First-principles data

Ti2Nb2C3 in C2/m, #12 by r2SCAN → average interband ε₂ between 800 and 2500 nm 32
CeIr2Ge2 in P4/nmm, #129 by r2SCAN → average interband ε₂ between 800 and 2500 nm 34
CuAg8Ga2 in C2/m, #12 by r2SCAN → average interband ε₂ between 800 and 2500 nm 37
Y6Rh2AuTe3 in C2/m, #12 by r2SCAN+rVV10 → average interband ε₂ between 800 and 2500 nm 19
Mo3MnB4 in Pmm2 by r2SCAN → average interband ε₂ between 800 and 2500 nm 46
Ta4Pd3Te16 in C2/m by r2SCAN+rVV10 → average interband ε₂ between 800 and 2500 nm 27
BaInGa2 in Pnma, #62 by r2SCAN → average interband ε₂ between 800 and 2500 nm 27
Ca2CuSn2 in C2/m by r2SCAN → average interband ε₂ between 800 and 2500 nm 11
Zr6NiSb2 in P-62m, #189 by r2SCAN → average interband ε₂ between 800 and 2500 nm 33
Zr2VAl in P4/mmm by r2SCAN → average interband ε₂ between 800 and 2500 nm 28
Hf2Ni4GaAl in P-3m1, #164 by r2SCAN → average interband ε₂ between 800 and 2500 nm 23
V3FeRu4 in R-3m, #166 by r2SCAN → average interband ε₂ between 800 and 2500 nm 49
Cr2Fe3Ge2 in R3m, #160 by r2SCAN → average interband ε₂ between 800 and 2500 nm 41
Ba3PdAu3 in Imm2 by r2SCAN → average interband ε₂ between 800 and 2500 nm 20
Ta4WRu3 in I4/mmm, #139 by r2SCAN → average interband ε₂ between 800 and 2500 nm 32
SrAg2Au10 in Fmmm, #69 by r2SCAN → average interband ε₂ between 800 and 2500 nm 47